With DFT (PBE), we obtain for AgSn3 in Pm-3m a heat of formation of 0.1 eV per atom.
Calculations on Y3Sc4N7 in Cm with revPBE (remark: doubtful: it includes the strain energy of another functional's geometry) yield a heat of formation of -1.6 eV per atom.
With PET-OMAD-S (machine-learned potential), we obtain for K2Au2Zr2PN3 in Fmm2 a heat of formation of -0.6 eV per atom.
Calculations on cubic perovskite RbCaBr3 with DFT (PBEsol) yield a heat of formation of -2.1 eV per atom.